Calculated properties

Within DFT (r2SCAN), cerium magnesium arsenide (Ce6Mg23As) in Fm-3m is found to have a reflectivity (450 nm) of 60 %, a reflectivity (550 nm) of 58 %, a reflectivity (633 nm) of 61 % and a reflectivity (650 nm) of 61 %.
Within DFT (r2SCAN), the Au-Ga-Bi compound Au3Ga2Bi in Pmmn is found to have a reflectivity (450 nm) of 69 %, a reflectivity (550 nm) of 70 %, a reflectivity (633 nm) of 69 % and a reflectivity (650 nm) of 70 %.
Within DFT (r2SCAN), the Mg-Ag-Ga compound Mg3AgGa2 in P4/mmm is found to have a reflectivity (450 nm) of 72 %, a reflectivity (550 nm) of 76 %, a reflectivity (633 nm) of 86 % and a reflectivity (650 nm) of 87 %.
Within DFT (r2SCAN), TbZn2 in Imma is found to have a reflectivity (450 nm) of 43 %, a reflectivity (550 nm) of 53 %, a reflectivity (633 nm) of 57 % and a reflectivity (650 nm) of 58 %.
Within DFT (r2SCAN), the Hf-Fe-Cu compound HfFe4Cu in F-43m is found to have a reflectivity (450 nm) of 51 %, a reflectivity (550 nm) of 60 %, a reflectivity (633 nm) of 60 % and a reflectivity (650 nm) of 61 %.
Within DFT (r2SCAN), the Sr-Ru-Ga compound SrRuGa2 in R-3m is found to have a reflectivity (450 nm) of 55 %, a reflectivity (550 nm) of 61 %, a reflectivity (633 nm) of 63 % and a reflectivity (650 nm) of 63 %.
NbNi4As2 in P42/mnm was studied in DFT (r2SCAN), where its reflectivity (450 nm) equals 47 %, its reflectivity (550 nm) equals 50 %, its reflectivity (633 nm) equals 51 % and its reflectivity (650 nm) equals 52 %.
the Sr-Ag-Zn-Al compound Sr2AgZn6Al in C2/m was studied in DFT (r2SCAN), where its reflectivity (450 nm) equals 63 %, its reflectivity (550 nm) equals 66 %, its reflectivity (633 nm) equals 67 % and its reflectivity (650 nm) equals 67 %.
Within DFT (r2SCAN), Ag4Zn5Al2 in P2/m is found to have a reflectivity (450 nm) of 73 %, a reflectivity (550 nm) of 75 %, a reflectivity (633 nm) of 75 % and a reflectivity (650 nm) of 75 %.
Within r²SCAN+rVV10, niobium telluride (NbTe3) in Cmcm is found to have a reflectivity (450 nm) of 48 %, a reflectivity (550 nm) of 48 %, a reflectivity (633 nm) of 45 % and a reflectivity (650 nm) of 44 %.
the Sr-In-Ga compound Sr6In2Ga in Fmmm was studied in DFT (r2SCAN), where its reflectivity (450 nm) equals 44 %, its reflectivity (550 nm) equals 61 %, its reflectivity (633 nm) equals 67 % and its reflectivity (650 nm) equals 68 %.
Within DFT (r2SCAN), the La-Mg-Ag-Ga compound LaMgAgGa in F-43m is found to have a reflectivity (450 nm) of 54 %, a reflectivity (550 nm) of 60 %, a reflectivity (633 nm) of 64 % and a reflectivity (650 nm) of 64 %.
Within r²SCAN+rVV10, La6SbP2Se3 in C2/m is found to have a reflectivity (450 nm) of 28 %, a reflectivity (550 nm) of 26 %, a reflectivity (633 nm) of 20 % and a reflectivity (650 nm) of 19 %.
Within DFT (r2SCAN), SrPdGe2Si in I4mm is found to have a reflectivity (450 nm) of 48 %, a reflectivity (550 nm) of 47 %, a reflectivity (633 nm) of 49 % and a reflectivity (650 nm) of 50 %.
Ca2Cu4Zn3Al in P-4m2 was studied in DFT (r2SCAN), where its reflectivity (450 nm) equals 72 %, its reflectivity (550 nm) equals 82 %, its reflectivity (633 nm) equals 84 % and its reflectivity (650 nm) equals 84 %.
Within DFT (r2SCAN), Sc2Ru3Ir in P63/mmc is found to have a reflectivity (450 nm) of 61 %, a reflectivity (550 nm) of 65 %, a reflectivity (633 nm) of 67 % and a reflectivity (650 nm) of 67 %.